Simulation summary

compound; space group; system; functional; remark; result
palladium(III) oxide; Cmmm; V_Pd^× (site 2 of 3), 30-atom supercell; optB88-vdW; -; density of states within about 0.4 eV of the Fermi level 0.481 states/eV per atom
MnCo2Ni5; Fmm2; -; WC; -; magnetic moment 1.25 μB/atom
Ni5Sn; R32; V_Ni^× (next to 10 Ni and 2 Sn), 24-atom supercell; DFT (r2SCAN); doubtful; net spin moment of the cell 7.095 μB
Ti4Ru2Fe4Ir2ZnGa3; Fmm2; -; MACE-MPA-0 (machine-learned potential); -; bulk modulus 191 GPa